orthorhombic Ba$_{3}$Zn$_{4}$Ge$_{4}$ (space group Immm) | r2SCAN meta-GGA | atomic volume 24.7 Å³ per atom